DFT results

Bi₂Ba₅O₁₀ (Cc), at T = 300 K by r2SCAN meta-GGA → median heat-carrier MFP 8.9 nm, median group speed of heat-conducting phonon modes 1.6 km s⁻¹, median phonon lifetime (heat-carrying modes) 4.7 ps
Rb3Co(CN)6 (P21/c), holes by r²SCAN with spin–orbit coupling (remark: The holes are so heavy that they may hop rather than move in bands, which the calculation assumes) → Seebeck coefficient at 600 K and a carrier concentration of 1e+18 cm⁻³ 819 μV K⁻¹, Seebeck coefficient at 600 K and a carrier concentration of 1e+19 cm⁻³ 620 μV K⁻¹, Seebeck coefficient at 600 K and a carrier concentration of 1e+20 cm⁻³ 422 μV K⁻¹, Seebeck coefficient at 600 K and a carrier concentration of 1e+21 cm⁻³ 225 μV K⁻¹
In₄CdI₆ (P4/mnc) by r²SCAN+rVV10 and r²SCAN → Raman shift of the strongest line 64 1/cm, percent area of the most intense Raman band 23, Raman scattering efficiency of the most intense mode 1500 ×10⁻⁹ per cm per sr, Raman efficiency (total) 6600 ×10⁻⁹ per cm per sr, orientationally averaged clamped-ion permittivity 7.64
Sr6HfO8 (Fm-3m), electrons by r²SCAN with spin–orbit coupling → Seebeck coefficient at 300 K and a carrier concentration of 1e+18 cm⁻³ -406 μV K⁻¹, Seebeck coefficient at 300 K and a carrier concentration of 1e+19 cm⁻³ -215 μV K⁻¹, Seebeck coefficient at 300 K and a carrier concentration of 1e+20 cm⁻³ -71 μV K⁻¹, Seebeck coefficient at 300 K and a carrier concentration of 1e+21 cm⁻³ -47 μV K⁻¹
Ga4TiO8 (C2/m), at 300 K by r2SCAN meta-GGA → phonon thermal conductivity 9.6 W m-1 K-1, lattice contribution to thermal conductivity in the isotopically pure limit 9.7 W m-1 K-1, lattice contribution to the thermal conductivity with 100 nm grains 6.8 W m-1 K-1, lattice heat diffusivity 3.5 mm²/s, ρc_v 2.72 MJ/(m³ K), heat-capacity-weighted phonon–phonon linewidth in per cent of frequency 2.3
La2GaN3 (C2/c), at 300 K by r2SCAN meta-GGA → κL ∥ a (within one 100 nm grain) 2.0 W m-1 K-1, b-axis κph within one 100 nm crystallite 1.9 W m-1 K-1, grain-interior phonon thermal conductivity parallel to c at 100 nm grain size 2.2 W m-1 K-1
SnGe₂O₆ (C2/c), conduction electrons by HSE06 with spin–orbit coupling → Seebeck coefficient at 300 K and a carrier concentration of 1e+18 cm⁻³ -359 μV K⁻¹, Seebeck coefficient at 300 K and a carrier concentration of 1e+19 cm⁻³ -173 μV K⁻¹, Seebeck coefficient at 300 K and a carrier concentration of 1e+20 cm⁻³ -49 μV K⁻¹
PtBaSi (P2₁3) by r²SCAN with spin–orbit coupling (remark: The undoped crystal's own electrons and holes change the coefficient by 10 μV/K or more up to 10²¹ per cm³ at 300 K, up to 10²¹ at 600 K and up to 10²¹ at 900 K, and the second set's often at heavier doping and lower temperature too. Those values hang on the overlap, and on giving electrons and holes the same relaxation time. HSE06 gives these bands no gap) → thermopower S (undoped, T = 300 K) 5 μV K⁻¹, thermopower S (undoped, T = 600 K) 10 μV K⁻¹, thermopower S (undoped, T = 900 K) 14 μV K⁻¹
double perovskite TiMgNd₂O₆, at T = 300 K by r2SCAN meta-GGA → κ_lat (a axis) 5.9 W m-1 K-1, lattice thermal conductivity along the b axis 4.7 W m-1 K-1, lattice thermal conductivity κl in the c direction 6.2 W m-1 K-1
CoBaTeO₆ (C2), at T = 300 K by r²SCAN+U → cutoff frequency for 50% of the phonon heat transport 62 1/cm, cutoff frequency for 90% of the phonon heat transport 178 1/cm
ordered In₀.₁₂₅Ga₀.₈₇₅N (Cm), free holes by HSE06 with spin–orbit coupling → Seebeck coefficient at 900 K and a carrier concentration of 1e+18 cm⁻³ 767 μV K⁻¹, Seebeck coefficient at 900 K and a carrier concentration of 1e+19 cm⁻³ 569 μV K⁻¹, Seebeck coefficient at 900 K and a carrier concentration of 1e+20 cm⁻³ 372 μV K⁻¹, Seebeck coefficient at 900 K and a carrier concentration of 1e+21 cm⁻³ 184 μV K⁻¹
Y₂Te₃ (Fddd) by r²SCAN+rVV10 and r²SCAN → hole Fröhlich coupling constant 0.941, polaron binding energy Ep (holes) 22 meV, polaron mass for holes 0.52 m0, effective longitudinal optical phonon frequency 23 meV